Computed values

bare amorphous InGaZnO4 substrate, surface O atom (bonded to 3 Zn, and to Si of the adsorbate; 1.6 Å below the adsorbate-free surface's top heavy atom) beside intact adsorbed SiHCl3, coverage 0.86 × 10¹⁴ cm⁻²
functional: PBEsol ΔSCF on r2SCAN+rVV10 geometries
remark: its lab check passed, but had no case like this; one small patch, and a learned potential made the glass; partly dissociated, with a bond stretched by over 18%; at best metastable, as a reacted form is lower
O 1s XPS binding energy referred to the vacuum level of the surface before adsorption and calibrated to a single measured peak: 537.63 eV
O 1s relative binding energy (substrate line set to zero): 1.55 eV